Calculated properties

HZO (space group Cmmm, #65), In-for-Hf substitution by DD-RSH-CAM (remark: this charge state isn't settled) -> distance from the In atom to its nearest neighbour, O (charge -3) 2.15 Å, displacement of the In atom from the lattice site (charge -3) 0.00 Å
polar orthorhombic zirconia, In-for-Zr substitution by DD-RSH-CAM -> distance from the In atom to its nearest neighbour, O (charge +1) 2.02 Å, displacement of the In atom from the lattice site (charge +1) 0.29 Å, distance from the In atom to its nearest neighbour, O (charge -1) 2.09 Å, displacement of the In atom from the lattice site (charge -1) 0.05 Å
bixbyite scandium oxide, In-for-Sc substitution, site 8a, first coordination shell 6 × O, average site–O distance 2.12 Å by DD-RSH-CAM (remark: this charge state isn't settled) -> distance from the In atom to its nearest neighbour, O (charge -2) 2.46 Å, displacement of the In atom from the lattice site (charge -2) 0.47 Å
rutile germanium dioxide, In-for-Ge substitution by DFT (r2SCAN) -> distance from the In atom to its nearest neighbour, O (charge 0) 2.03 Å, displacement of the In atom from the lattice site (charge 0) 0.09 Å, distance from the In atom to its nearest neighbour, O (charge -1) 2.04 Å, displacement of the In atom from the lattice site (charge -1) 0.00 Å